Calculated properties

formula & system & theory & remark & Bader charge of the attacked Ge [e] & Bader charge of the leaving Ge [e] \\
\hline
a-GeSe & reaction Ge-Ge + H2 → Ge-H + H-Ge of one molecule with one Ge-Ge bond, at one 2.65 Å bond picked for a low transition state, with the attacked Ge bonded to 2 Se and 2 Ge, and the leaving Ge to 2 Se and 2 Ge at angles of 92°, 114° and 116° to the bond, before the molecule comes & r2SCAN+rVV10 & a learned potential made the glass & 0.47 & 0.50 \\